First-principles data

r²SCAN predicts that migration of the fluorine interstitial in cubic CV [Fm-3m] (F on a C site with the C atom pushed out at rest, highest saddle for 3D diffusion, F coordinated by 2 V, host C displaced from lattice sites) (remark: run without spin, though r2SCAN would give the crystal moments) has a shortest fluorine-vanadium distance of 1.83 Å, an offset of the fluorine atom from the closest occupied vanadium site (perfect-crystal position) of 1.46 Å, a d(F–nearest vacant C site) of 1.5 Å and a F jump distance of 2.10 Å.